DFT results

According to RPBE, N_C in orthorhombic SiC (Imm2) (doped with 6.25% nitrogen and biaxially strained by +2.25% in the (110) plane) (remark: doubtful) has a total spin magnetic moment of the cell of 0.085 Bohr magnetons and a maximum atom-resolved spin moment of 0.005 Bohr magnetons. According to DFT (LDA), the (001) surface of Fe2CoNi (Cmcm) (4.1 Å film) has a density of states within about 0.2 eV of the Fermi energy of 1.004 states/eV per atom, a spin polarization near EF of -62.14 % and a maximum atom-resolved spin moment of 2.800 Bohr magnetons. According to DFT (PBEsol), a sheet of MgAl2H8 has an E_vac − E_CBM of 3.23 eV. At the DFT (PBE) level, the (010) facet of wurtzite-derived MgGeN2 (10.0 Å thick layer) (remark: doubtful: it includes the strain energy of another functional's geometry) shows a γ_surf of 1.69 J m⁻². At the MACE-MPA-0 (machine-learned potential) level, a sheet of W2MoReSe4S4 shows a heat of formation of -0.61 eV atom⁻¹. At the vdW-DF2 level, Li2TaNbO6 (R3) shows an energy of mixing ΔE_mix (reference states: LiNbO3 and LiTaO3, both in space group R3c) of 1.898 meV per atom. At the SevenNet-l3i5 (machine-learned potential) level, monoclinic ZnSnO3 (C2/m) (remark: without LO-TO splitting) shows a maximum zone-center phonon frequency (no LO-TO splitting) of 648 1/cm. According to DFT (PBE), monoclinic InGaSTe (C2) has a Ga–neighbour distance averaged over the 2 closest atoms of 2.572 angstrom. According to Stillinger-Weber (force field), a nanosheet of ordered MoTe1.75Se0.25 (remark: doubtful: the cell and its end members may not have kept one structure) has an alloy formation energy referenced to the corresponding MoSe2 and MoTe2 sheets of 8.745 meV per atom. At the HSEsol level, the (010) facet of marcasite-type FeSe2 (Pnnm) (14.5 Å thick layer) (remark: doubtful) shows a calculated electronic band gap of 0.81 eV. In experiments on bulk FeSe2 (Pnnm), the band gap is 0.9 eV. According to DFT (LDA), Al_Ga in rhombohedral YSc2Ga2N5 (R-3m) (1/6 substitution) has a calculated largest energy gap near the Fermi level of 0.777 eV and a calculated HOMO-LUMO energy gap ΔEHL of 0.777 eV. At the AM05 level, TiGeSi2O8 (C2) (remark: doubtful) shows a conduction-band effective mass of 5.82 mₑ. According to DFT (PBEsol), the (10-10) surface of CdAl (R-3m) (3.4 Å film) has a ⟨dNN⟩ of 2.719 angstrom, a slab thickness between the outermost nuclei of 3.778 angstrom and a shortest interatomic contact of 2.633 angstrom. At the DFT (LDA) level, S_Sb (site 2 of 2) in trigonal Ga3As2Sb (P3m1) (1/6 substitution) (remark: doubtful: it includes the strain energy of another functional's geometry) shows a substitution energy E_sub of -0.69 eV. According to vdW-DF, Co substituting for Ir in IrAgSi2 (Pmn21) (25% Co) has a density of states within about 0.4 eV of the Fermi energy of 0.370 states/eV per atom. According to PBE+D3, rhombohedral LiAlS2 (R3m) (remark: doubtful: it includes the strain energy of another functional's geometry) has a heat of formation of -1.27 eV atom⁻¹. At the PET-MAD-S 1.6 (machine-learned potential) level, the (010) surface of Ta3Ti (Cmmm) (9.3 Å film) shows a γ_surf of 2.40 J m⁻². According to DFT (LDA), α-Ta2C has a density of states within about 0.4 eV of the Fermi energy of 0.281 states/eV per atom. According to DFT (PBEsol), the (100) facet of monoclinic ordered HfGe0.5Si1.5 (C2) (8.8 Å thick layer) has a density of states within about 0.2 eV of the Fermi energy of 0.435 states/eV per atom. According to rigid-ion Morse (force field), monoclinic ordered Ge0.5Si0.5O2 (C2) has an atomic volume of 16.3 Å^3/atom. According to DFT (PBE), the (110) surface of Sc4InN5 (I4/mmm) (6.8 Å film) has an E_vac − E_CBM of 2.79 eV. According to DFT (r2SCAN), neutral Vac_O in monoclinic KReO4 (C2/c) (24 atoms/cell) (remark: doubtful) has a calculated largest energy gap near the Fermi level of 2.320 eV. According to PBEsol+D3, Cs substituting for Ba in cubic BaF2 (Fm-3m) (12.5% Cs) has a total spin magnetic moment of the cell of 0.999 Bohr magnetons and a maximum atom-resolved spin moment of 0.089 Bohr magnetons. According to DFT (LDA), Si_B (site 4 of 4) in rhombohedral AlB4N4P (R3m) (1/16 substitution) has a density of states within about 0.4 eV of the Fermi energy of 0.081 states/eV per atom. At the DFT (PBE) level, rhombohedral Sc2AlInO6 (R3) shows a calculated electronic band gap of 3.60 eV. At the DFT (PBEsol) level, P_S (site 3 of 4) in monoclinic ordered Hg0.25Zn0.75S (Pm) (+2% biaxial strain in the (010) plane ({11-20} of the parent hexagonal lattice), 1 in 16 substituted) shows an a-axis lattice constant of 6.490 angstrom, a lattice parameter b of 3.765 angstrom, a length of lattice vector c of 6.861 angstrom, an average distance from the dopant site to its 4 nearest neighbors of 2.312 angstrom and a per-atom volume change ΔV/V0 of -0.493 %. At the DFT (r2SCAN) level, SnPtS2Se2 (Pm) shows an orientationally averaged effective hole mass (harmonic average) of 0.333 mₑ. At the DFT (r2SCAN) level, a nanosheet of AlTe shows an a-axis lattice constant of 4.084 angstrom, a lattice parameter b of 10.20 angstrom, a ⟨dNN⟩ of 2.615 angstrom, a thickness between the outermost atoms of 3.579 angstrom and an Al–neighbour distance averaged over the 4 closest atoms of 2.655 angstrom. According to DFT (PBE), the (100) facet of orthorhombic WVO4 (Cmmm) (13.3 Å thick layer) has a ⟨dNN⟩ of 1.903 angstrom, a slab thickness between the outermost nuclei of 12.80 angstrom and a shortest interatomic contact of 1.766 angstrom. At the MACE-MPA-0 (machine-learned potential) level, Nb substituting for Sn (site 1 of 3) in Sn3GeSi2N8 (Pm) (1 in 6) shows a substitution energy E_sub of -1.81 eV. According to DFT (PBE), orthorhombic Sn4SiGe3O16 (Pmm2) has an atomic volume of 11.0 Å^3/atom. According to PET-OMat-S (machine-learned potential), rhombohedral ordered Ga0.8Al0.2As (R3m) has an atomic volume of 23.8 Å^3/atom.